CsCuUS3 (Cmcm)
functional: r²SCAN+rVV10
mean Bader basin volume (Cs): 35.9 Å³
mean Bader basin volume (Cu): 13.4 Å³
mean Bader basin volume (U): 19.3 Å³
mean Bader basin volume (S): 29.3 Å³

Rb2NaScF6 (Fm-3m)
functional: DFT (r2SCAN)
mean Bader basin volume (Rb): 24.2 Å³
mean Bader basin volume (Na): 7.8 Å³
mean Bader basin volume (Sc): 8.0 Å³
mean Bader basin volume (F): 15.5 Å³

NaAg3Cl6 (Cmmm)
functional: r²SCAN+rVV10
mean Bader basin volume (Na): 10.6 Å³
mean Bader basin volume (Ag): 18.9 Å³
mean Bader basin volume (Cl): 28.9 Å³

Ti8Ta (I4/mmm)
functional: DFT (r2SCAN)
mean Bader basin volume (Ti): 15.7 Å³
mean Bader basin volume (Ta): 30.3 Å³

NaZnCl3 (C2/c)
functional: r²SCAN+rVV10
mean Bader basin volume (Na): 9.1 Å³
mean Bader basin volume (Zn): 12.6 Å³
mean Bader basin volume (Cl): 34.0 Å³

Sr2CoTiO6 (Fm-3m)
functional: r²SCAN+U
mean Bader basin volume (Sr): 14.8 Å³
mean Bader basin volume (Co): 6.5 Å³
mean Bader basin volume (Ti): 6.7 Å³
mean Bader basin volume (O): 11.6 Å³

Zr13Ru2 (P-1)
functional: DFT (r2SCAN)
mean Bader basin volume (Zr): 21.3 Å³
mean Bader basin volume (Ru): 27.7 Å³

C10H16N6S (P-1)
functional: r²SCAN+rVV10
mean Bader basin volume (C): 8.3 Å³
mean Bader basin volume (H): 6.1 Å³
mean Bader basin volume (N): 12.7 Å³
mean Bader basin volume (S): 29.3 Å³

Ti5AgZn6 (Immm)
functional: DFT (r2SCAN)
mean Bader basin volume (Ti): 12.2 Å³
mean Bader basin volume (Ag): 18.9 Å³
mean Bader basin volume (Zn): 17.5 Å³

Mg2ZnAsN (P4/mmm)
functional: DFT (r2SCAN)
mean Bader basin volume (Mg): 5.5 Å³
mean Bader basin volume (Zn): 12.2 Å³
mean Bader basin volume (As): 33.5 Å³
mean Bader basin volume (N): 15.8 Å³

Ti10Ga6C (P-31m)
functional: DFT (r2SCAN)
mean Bader basin volume (Ti): 11.7 Å³
mean Bader basin volume (Ga): 22.3 Å³
mean Bader basin volume (C): 14.1 Å³

PrNi5Sn (P63/mmc)
functional: DFT (r2SCAN)
mean Bader basin volume (Pr): 17.9 Å³
mean Bader basin volume (Ni): 13.0 Å³
mean Bader basin volume (Sn): 19.1 Å³

Pd4GaSn2 (P1)
functional: DFT (r2SCAN)
mean Bader basin volume (Pd): 17.9 Å³
mean Bader basin volume (Ga): 12.7 Å³
mean Bader basin volume (Sn): 18.1 Å³

RaLa3Ni2O8 (Amm2)
functional: r²SCAN+U
mean Bader basin volume (Ra): 23.0 Å³
mean Bader basin volume (La): 18.3 Å³
mean Bader basin volume (Ni): 7.9 Å³
mean Bader basin volume (O): 12.6 Å³

Ca2Pd6ZnB (R-3m)
functional: DFT (r2SCAN)
mean Bader basin volume (Ca): 14.0 Å³
mean Bader basin volume (Pd): 21.3 Å³
mean Bader basin volume (Zn): 14.7 Å³
mean Bader basin volume (B): 5.9 Å³

Y2O2Te (P6_3/mmc)
functional: DFT (r2SCAN)
mean Bader basin volume (Y): 13.7 Å³
mean Bader basin volume (O): 15.4 Å³
mean Bader basin volume (Te): 36.8 Å³